Simulation summary

MS-B86bl gives a (11-20)-oriented film of Y2PtTe (about 12 Å thick (on the ordered crystal's own axes), with Ir for the outermost Pt) (remark: doubtful: the average over energy may be far from the value at the Fermi level itself, and can even change the other way) a DOS near EF (about ±0.2 eV) of 0.395 states/eV per atom.
rev-vdW-DF2 predicts that IrRh3(100) surface (I4/mmm) (7.6 Å film) has a DOS near EF (about ±0.2 eV) of 1.822 states/eV per atom.
DFT-r2SCAN predicts that Pt3Ni5(110) surface (P4/mmm) (5.6 Å film) has a DOS near EF (about ±0.2 eV) of 1.080 states/eV per atom, a spin polarisation in the vicinity of the Fermi level of -75.23 % and a largest on-site spin moment of 1.027 μ_B.
DFT-PBEsol gives PtTe(101) surface (P4_2/mmc) (10.2 Å film) (remark: doubtful) a DOS near EF (about ±0.2 eV) of 0.185 states/eV per atom.
DFT-HSE06 predicts that a (010) film of Ti4Fe2As3 (about 11 Å thick ({10-10} on the underlying hexagonal axes), with Hf for the outermost Ti) has a DOS near EF (about ±0.2 eV) of 0.275 states/eV per atom, a spin polarisation in the vicinity of the Fermi level of -32.78 % and a largest on-site spin moment of 2.999 μ_B.
DFT-HSE06 predicts that the (010) surface of MgPtPd4 (Cmmm) (11.6 Å film) has a DOS near EF (about ±0.2 eV) of 0.722 states/eV per atom.
DFT-r2SCAN gives Hf2Ge(101) surface (I4/mcm) (6.1 Å film) a DOS near EF (about ±0.2 eV) of 0.831 states/eV per atom.
HSE12s predicts that TaNiSi(11-20) surface (R-3m) (7.7 Å film) has a DOS near EF (about ±0.2 eV) of 0.504 states/eV per atom.
DFT-r2SCAN predicts that a (10-10)-oriented film of MgNi2In (about 11 Å thick (on the ordered crystal's own axes), with Ga for the outermost In) has a DOS near EF (about ±0.2 eV) of 0.707 states/eV per atom.
DFT (LDA) predicts that Al2C (P-3m1) has a DOS near EF (about ±0.2 eV) of 0.146 states/eV per atom.
DFT-PBEsol predicts that ScIrCoSn(110) surface (F-43m) (6.7 Å film) has a DOS near EF (about ±0.2 eV) of 0.654 states/eV per atom, a spin polarisation in the vicinity of the Fermi level of -4.37 % and a largest on-site spin moment of 0.719 μ_B.
DFT (LDA) gives Sc6Zr2O (C2/m) a DOS near EF (about ±0.2 eV) of 1.499 states/eV per atom.